Computed values

crystal	symmetry	functional	bulk modulus B0 [GPa]
TiSiO4	R-3m, #166	SevenNet-0+D3(BJ) (machine-learned potential)	114
B2 RuSi	-	PET-MAD-S 1.6 (machine-learned potential)	228